triclinic La₂NiWO₆ (P1̄) by r²SCAN+U => total magnetic moment per atom 0.0 μB/atom